Compound  Method  Electron effective mass [m0]
orthorhombic CsAgCl2  optB88-vdW  0.39